DFT results

We ran r2SCAN ΔSCF on a Zn atom (neighbours O at 1.92, 1.96 and 1.98 Å; H at 1.62 Å; nearest metal Zn at 2.74 Å; 1.62 Å from the defect) at interstitial H (charge -1; as H on metal; nearest metals Zn at 1.6 Å, Zn at 1.7 Å, Ga at 3.7 Å, In at 3.8 Å and Zn at 3.9 Å) in low-density amorphous InGaZnO₄ (4.75 g/cm³) (remark: not checked against measurements; a learned potential made the glass; usually not the lowest form at this charge; includes a lasting rearrangement of the glass; without the cell's charged background, about 0.2 eV higher per unit of positive charge) and found that its Zn 2p core-level shift (CLS) from the mean Zn binding energy in the pristine film is -0.24 eV.